First-principles data

Task: estimate the DFT (r2SCAN) result for Li2PdAl (F-43m).
Answer: DOS within ~0.2 eV of E_F 0.350 states/eV per atom, average band velocity magnitude at E_F 9.023 10⁵ m/s, G_Hill 32.98 GPa, polycrystalline Young's modulus (Hill) 85.77 GPa, C11 93.92 GPa and C12 60.50 GPa